gallium monotelluride, two-dimensional (2D) nanosheet by DFT-LDA -> electron affinity χ 4.0 eV